First-principles data

compound, symmetry, system, theory, remark, cell spin magnetic moment [Bohr magnetons], largest local spin magnetic moment μ_spin [Bohr magnetons]
CrMnO₄, "P2₁/m, #11", "N_{O} (next to 2 Cr and 1 Mn), x_N = 12.5%", GGA-PBEsol, -, 9, 2.722
O₅Ta₂, "Cmmm, #65", "W_{Ta}, x_W = 25%", GGA-PBEsol, doubtful, 0.306, 0.104